First-principles data

According to PBEsol on HSE06 geometries, Ge on Hf's site in HfSiO4 (I41/amd) (charge +1, spin 1/2, about C1 symmetry, nucleus: O with 1 Si at 1.61 Å and 2 Hf at 2.11 to 2.24 Å, 2.61 Å from the atom with the most spin) has a ¹⁷O A_iso of -1.68 MHz, an anisotropic part b of the ¹⁷O hyperfine interaction (A∥ = a_iso + 2b) of -11.2 MHz, a ¹⁷O CQ of -1.66 MHz and a N↑ − N↓ in the atom's Voronoi cell of 0.069 electrons.

According to DD-PBE0 on HSE06 geometries, N on O's site next to Y on Zr's site in monoclinic ZrO2 (P21/c) (charge +1, spin 1/2, on the O site with 3 Zr at a mean 2.09 Å, about C1 symmetry, nucleus: O with 1 N at 1.38 Å and 3 Zr at 2.29 to 2.32 Å, 1.38 Å from the atom with the most spin) has a ¹⁷O A_iso of -12.2 MHz, an anisotropic part b of the ¹⁷O hyperfine interaction (A∥ = a_iso + 2b) of -23.5 MHz, a ¹⁷O CQ of -11.4 MHz and a N↑ − N↓ in the atom's Voronoi cell of 0.129 electrons.